Simulation summary

When the reaction SiH3(NSi2H6) → SiH2(NSi2H6)* + H* at a full inhibitor layer of aniline (bound by aniline → C6H6N* + ½ H2; 2.7 per nm²), less one molecule per cell, on W(110) (clean surface) (cell footprint 1.48 nm²) is calculated with optB88-vdW//r²SCAN+rVV10 (remark: not checked against measurements), the reaction energy to the adsorbed products, relative to the separated reactants is -3.73 eV.

We ran r²SCAN+rVV10 on the reaction [C6H5O3P]H* + Hf(NMe2)4 → [C6H5O3P]Hf(NMe2)3* + HNMe2 (Hf(NMe2)4 = tetrakis(dimethylamido)hafnium) at a full inhibitor layer of phenylphosphonic acid (bound by PhPO3H2 + OH* → PC6H5O3* + H* + H2O; 3.3 per nm²) on amorphous HfO₂ with 6.7 OH/nm² (cell footprint 1.19 nm²) (remark: one patch of a glass that a learned potential made) and found that its Bader charge on the reacting H atom in the transition state is 0.59 e, its Bader charge on the reacting O atom in the transition state is -1.47 e, its Bader charge on the reacting Hf atom in the transition state is 2.40 e and its Bader charge on the reacting N atom in the transition state is -1.26 e.

We ran transition-state theory on r²SCAN+rVV10 on the reaction Ru(EtCp)2 → C14H17Ru* + H* (by C-H scission, on the surface's metal atoms; Ru(EtCp)2 = bis(ethylcyclopentadienyl)ruthenium) at a full inhibitor layer of aniline (bound by aniline → C6H6N* + ½ H2; 4.0 per nm²) on (0001)-oriented Ru with a (2×2) superstructure of hcp-bound O (one O per four surface Ru atoms) (10 Pa gas pressure, 1.76 nm² cell) (remark: not checked against measurements; assumes that the H is carried off; with estimated vibrations) and found that its log10 of the net rate per site in s⁻¹ at 150 °C, for this reaction in the absence of competing ones is -14.9, its log10 of the net rate per site in s⁻¹ at 250 °C, for this reaction in the absence of competing ones is -12.2 and its log10 of the net rate per site in s⁻¹ at 350 °C, for this reaction in the absence of competing ones is -10.2.

When the reaction AlHMe2 → C2H6Al* + H* (by C-H scission, on the surface's metal atoms; AlHMe2 = hydridodimethylaluminium) at a full inhibitor layer of aniline (bound by aniline → C6H6N* + ½ H2; 4.5 per nm²), less one molecule per cell, on TiN(100) (clean surface) (cell footprint 1.78 nm²) is calculated with rev-vdW-DF2//r²SCAN+rVV10 (remark: not checked against measurements), the apparent activation energy relative to the separated reactants is 0.63 eV, the energy barrier with respect to the adsorbed state is 2.32 eV, the increase in TS energy caused by the inhibitor, relative to the uninhibited surface, each at its best site is 1.02 eV and the reaction energy to the adsorbed products, relative to the separated reactants is -0.40 eV.

When the reaction O-H* + AlH3(NMe3) → O-AlH2(NMe3)* + H2 (AlH3(NMe3) = trihydrido(trimethylamine)aluminium) on amorphous SiO₂ with 4.1 OH/nm² (cell footprint 1.45 nm²) is calculated with r²SCAN+rVV10 (remark: one patch of a glass that a learned potential made; the slab has a lower form), the length of the new Al-O bond in the product is 1.73 Å.

When the reaction C4H3S* + H2 → thiophene + H* at a full inhibitor layer of thiophene (bound by thiophene → C4H3S* + ½ H2; 4.7 per nm²) on Cu(111) (clean surface) (cell footprint 1.48 nm²) is calculated with r²SCAN+rVV10, the dTS(H–C) of the bond formed in the reaction is 1.58 Å, the H-H separation in the transition state, bond broken in the reaction is 1.02 Å, the C-Cu interatomic distance at the TS geometry (shorter of two bonds broken in the reaction) is 2.14 Å, the carbon–copper distance in the transition state for the longer of the two such bonds broken in the reaction is 2.19 Å, the dTS(S–Cu) of the bond cleaved in the reaction is 2.86 Å and the lower limit of the transition-state imaginary frequency is 1034 1/cm.

We ran transition-state theory on HSE06-D3(BJ)//r²SCAN+rVV10 on tetrakis(dimethylamido)hafnium adsorbed on a full inhibitor layer of 1,2-ethanedithiol (bound by ethanedithiol + NH2* → C2H5S2* + NH3; 3.4 per nm²) on amorphous Si3N4 with 4.3 NH2 and 4.3 NH per nm² (1.16 nm² cell) (remark: not checked against measurements; one patch of a glass that a learned potential made; the reference layer relaxed to a lower form; the slab has a lower form; with estimated vibrations) and found that its Arrhenius activation energy Ea,des for desorption of the intact molecule, T = 250 °C is 0.82 eV, its log10 k_des (k_des in s⁻¹) for desorption of the intact molecule at 150 °C is 10.2 and its log10 k_des (k_des in s⁻¹) for desorption of the intact molecule at 250 °C is 12.1.